Hf3SiNb2N6 [P-3m1], uniaxial [11-20] strain of +1.5%, laterally clamped by DFT (PBEsol) => density of states within about 0.4 eV of the Fermi level 0.338 states/eV per atom, energy relative to the unstrained cell 2.833 meV/atom, uniaxial stress, positive in tension 5.678 GPa
ordered Hf0.5Zr0.5O2 [Pc], at the lattice parameters of HfTiO4 by DFT (PBEsol) => calculated band gap 3.9 eV
VCaS3 [P4mm] by MS2 => calculated band gap 0.0 eV
ordered Ga0.75Al0.25Sb0.5As0.5 [Pmm2] by DFT (r2SCAN) => lattice constant a 4.187 Å, lattice constant b 8.373 Å, lattice constant c 11.78 Å, density 5.063 g/cm³, mean distance to the nearest neighbour 2.543 Å, shortest distance from Al to its first shell of neighbours 2.487 Å
Cu2NiCo [Pmm2], uniaxial [001] strain of +1.5%, laterally clamped by DFT (PBE) => mean distance to the nearest neighbour 2.491 Å, shortest distance from Co to its first shell of neighbours 2.491 Å, longest distance from Co to its first shell of neighbours 2.571 Å
TaNbC2 [P-3m1] by PW91 (remark: doubtful: it includes the strain energy of another functional's geometry) => energy relative to the P3m1 order 2.043 meV/atom
PbZrSr2O6 [P4/mmm] by DFT (PBE) => calculated band gap 0.6 eV
Cd2ZnS3 [I-4m2], +3% biaxial strain in the (001) plane by PET-OMat-S (machine-learned potential) => volume 24 Å³ per atom
Ca2Sc2CAs2 [P-6m2], +3.6% uniaxial strain along [0001], other dimensions held by DFT (PBEsol) (remark: without LO-TO splitting) => highest zone-center phonon 390 cm⁻¹
ZrTa5C6 [P-3m1] by PET-OMAD-S (machine-learned potential) => formation energy -0.8 eV per atom
TiVCN [R3m], uniaxially strained by +1% along [1-100] by GFN1-xTB (tight binding) => volume 9 Å³ per atom
NaPO3 [R3m] by GW (G0W0 from PBEsol) => calculated band gap 5.8 eV
ordered LiTa0.5Nb0.5O3 [C2], uniaxially strained by -0.5% along [010] by DFT (PBE) => hole mass (harmonic mean over directions) 1.587 m_e, energy relative to the unstrained cell 0.222 meV/atom, uniaxial stress, positive in tension -0.771 GPa
NaPF4 [R-3m] by DFT (r2SCAN) (remark: doubtful) => lattice constant c 16.68 Å
HfSn2GeSi2N8 [Pm] by DFT (LDA) => shortest distance from Ge to its first shell of neighbours 1.808 Å, longest distance from Ge to its first shell of neighbours 1.909 Å
SnNiCu [I4/mmm], at the lattice parameters of CuAuSn by DFT (PBEsol) => density of states within about 0.2 eV of the Fermi level 0.690 states/eV per atom
Ni2PCl [P-4m2], (110) in-plane biaxial strain of -0.8% by PET-OMat-S (machine-learned potential) => volume 16 Å³ per atom
AlNO4 [P3121] by DFT (PBE) (remark: doubtful: it includes the strain energy of another functional's geometry) => formation energy -0.9 eV per atom
ordered Cs0.5Li1.5O [P-3m1] by GLLB-SC => calculated smallest direct gap 5.687 eV
ordered Sc0.5Al0.5N [C2/m], (010) in-plane biaxial strain of +1.6% by DFT (LDA) => volume 10 Å³ per atom
IrVSi2 [Pmc2_1], (001) in-plane biaxial strain of -2% by DFT (r2SCAN) => lattice constant a 3.808 Å, lattice constant b 4.449 Å, lattice constant c 6.236 Å, density 9.409 g/cm³, mean distance to the nearest neighbour 2.316 Å, shortest distance from Si to its first shell of neighbours 2.309 Å
zinc-blende GaAs [F-43m], -1.5% uniaxial strain along [111] by DFT (PBE) => calculated band gap 0.2 eV; vs measured: unstrained GaAs (sphalerite, F-43m): band gap = 1.42 eV (298 K)
ordered InP0.5As0.5 [R3m], (11-20) in-plane biaxial strain of -2.4% by MACE-MPA-0 (machine-learned potential) => energy relative to the unstrained cell 10.95 meV/atom, mean in-plane stress, positive in tension -2.612 GPa
AuInO [Cmme] by DFT (PBEsol) => formation energy -0.3 eV per atom